Computed values

compound	symmetry	functional	remark	formation energy per atom [eV atom⁻¹]
Eu2SeTe	Pmmn	r2SCAN	-	-2.1
RuCo2Ag	P3m1	optB86b-vdW	-	0.3
In2Sb2TeSe5	Pm	PET-MAD-S 1.6 (machine-learned potential)	doubtful: it includes the strain energy of another functional's geometry	-0.4
Ru2Ir	P-6m2	LDA	doubtful: it includes the strain energy of another functional's geometry	0.0
BaHfN2	P4/nmm	HSE06	-	-1.4
BeCd2Te3	Cc	HSE06	-	-0.5
SrBiBO4	C2/m	SevenNet-l3i5 (machine-learned potential)	-	-2.2
Zr2InC	R3m	BEEF-vdW	-	-0.7
LiMg3Ge8	R-3m	MACE-MPA-0 (machine-learned potential)	-	-0.1
Hf2IClBr4	Pm	LDA	doubtful: it includes the strain energy of another functional's geometry	-1.6
SrAuSn2Si	I4mm	rev-vdW-DF2	-	-0.3
Mg2Zr2Cd	I4/mmm	r2SCAN+rVV10+SOC	-	0.0